DFT results

Q: What does r2SCAN+rVV10 give for ZrO$_{2}$ in the tetragonal P42/nmc structure with Nd replacing 6.25% of the cations, charge-balanced by vacancies on 1.56% of the O sites (clamped to the polar phase's (001) plane at 0% biaxial strain, in its own lowest orientation, one quasi-random Zr30Nd2O63 cell)?
A: The mean Bader charge of Nd is 2.22 e, the mean Bader charge of Zr is 2.69 e and the mean Bader charge of O is -1.35 e.